r²SCAN gives Ag3GeO4 (P-43n, no. 218) a magnetic moment of 0.12 μB/atom.
Experiment gives YFeO3 (perovskite, Pnma) a density of 5.667 g/cm³ (from unit-cell volume). r²SCAN+U gives YFeO3 (P6_3cm, no. 185) a ρ of 5.11 g/cm³ and a decomposition energy ΔEd (compound minus competing phases) of 25 meV atom⁻¹.
r²SCAN predicts that Ca3Sc4O9 (Amm2, no. 38) has a compression modulus of 153 GPa.
r²SCAN gives ZnZr4Sn3Te4 (P-42m, no. 111) a magnetic moment of 0.00 μB/atom.
r²SCAN predicts that the (113) surface plane of Y2Pd5Si2 (P4/mmm, no. 123) has an E_surf of 1.54 J/m^2.
r²SCAN gives the (011) surface plane of Zr6Sn2C (P2_1/c, no. 14) a work function of 4.06 eV.
r²SCAN gives the (100) surface plane of Sc5Se6S2 (P4_332, no. 212) (remark: on (100), with the saddle 0.45 eV below the gas) a dissociative adsorption barrier of gas-phase H2O (r2SCAN) of 0.00 eV.
DD-r²SCANH with spin-orbit coupling gives Li4BaCa2Si2N6 (C2/m, no. 12) an Eg^dir − Eg (DD-r2SCANH) of 0.24 eV.